First-principles data

r2SCAN+D3(BJ)-ATM run on dichlorodifluoromethane (CCl2F2) [#43], at 3 GPa finished: volume = 16.2 Å³ per atom
PBEsol+D3(BJ) run on CaO4Sr [#5] (remark: doubtful: it includes the strain energy of another functional's geometry) finished: formation energy = -2.14 eV per atom
HLE17 run on Ag3NbSeTe3 [#160] finished: computed smallest direct gap = 0.595 eV
OFR2 run on Al7AuLa2 [#115] finished: density of states within about 0.2 eV of the Fermi level = 0.283 states/eV per atom